Simulation summary

* amorphous Ta2O5 layer between (001)-oriented TiN electrodes, mean line of the regular Ta atoms 3 to 5.5 Å from the metal in the amorphous Ta2O5 in a stack: PBEsol on r2SCAN geometries (remark: one small model of the interface) atom-to-atom standard deviation σ of the Ta 4f chemical shift (initial state) 0.30 eV